[PBEsol on rescaled r2SCAN geometries] RuO2 (P42/mnm), interstitial P, under 1 bar each of PH3 and H2, if no compound forms (remark: not checked against measurements; run without spin, though r2SCAN would give the crystal moments): log10 of the phosphorus solubility (atoms per host atom) at 100 °C = -3.6
[RPBE on rescaled r2SCAN geometries] TaC (Fm-3m), interstitial P, P takes a site of C and pushes that atom out, under 1 bar of P2, if no compound forms (remark: not checked against measurements; the small cell strains the interstitial, raising its energy): log10 of the phosphorus solubility (atoms per host atom) at 100 °C = -88.8, log10 of the phosphorus solubility (atoms per host atom) at 400 °C = -51.0, log10 of the phosphorus solubility (atoms per host atom) at 800 °C = -33.4